amorphous SiO2 with 4.1 Si-CH3 per nm², surface Si atom (bonded to 4 O, and to O of the adsorbate; 3.3 Å below the adsorbate-free surface's top heavy atom) beside intact adsorbed Hf(OMe)4, coverage 0.69 per nm²; PBEsol ΔSCF on r²SCAN+rVV10 geometries (remark: its lab check passed, but had no case like this; one small patch, and a learned potential made the glass); core-level Si 2p3/2 binding energy (from the vacuum level of the adsorbate-free surface, calibrated to one measured line) 108.08 eV; core-level Si 2p3/2 binding-energy shift (relative to the substrate's own line) 0.25 eV
bare Si(100), with buckled dimers (p(2×2)), surface Si atom (bonded to 3 Si, and to As of the adsorbate; 0.5 Å below the adsorbate-free surface's top heavy atom) beside intact adsorbed AsH3, coverage 0.85 per nm²; HSE06 ΔSCF on r²SCAN+rVV10 geometries (remark: its lab check passed, but had no case like this; at best metastable, as a reacted form is lower); core-level Si 2p3/2 binding energy (from the vacuum level of the adsorbate-free surface, calibrated to one measured line) 104.95 eV; core-level Si 2p3/2 binding-energy shift (relative to the substrate's own line) 0.66 eV